gas-phase ligand-exchange TS for RuOF$_4$ + SiCl$_4$ → RuOClF$_3$ + SiCl$_3$F, on the singlet potential energy surface
functional: ωB97X-D3(BJ)
length of the breaking Ru–F bond: 1.95 Å
Ru-F Mayer bond order (breaking bond): 0.53
length of the breaking Si–Cl bond: 2.15 Å
Si-Cl Mayer bond order (breaking bond): 0.84
incipient Ru–Cl bond distance: 2.48 Å
forming-bond Ru-Cl Mayer BO: 0.57

Al in place of one W atom 4.6 Å below the W(100) surface
functional: r²SCAN+rVV10 on rescaled rev-vdW-DF2 geometries
remark: the same calculation in rev-vdW-DF2 missed its lab check on pure metals
E$_{sub}$ (Al replacing W, solid Al and W as references): 0.46 eV